{"formula": "wurtzite BrLi", "sg": "P63mc", "xc": "the RPA on a second structure type (on r2SCAN's orbitals)", "relative energy ΔE of the NaCl-type structure (RPA) [meV per atom]": 4}
{"formula": "AcN", "sg": "P63mc", "xc": "the RPA on a second structure type (on r2SCAN's orbitals)", "relative energy ΔE of the NaCl-type structure (RPA) [meV per atom]": -25}